Calculated properties

According to r2SCAN, RbFeF4 (P4/mmm) (+2% biaxial strain in the (001) plane) has a strain energy of 6.131 meV atom⁻¹ and a mean in-plane stress σ_∥ (positive = tensile) of 2.910 GPa.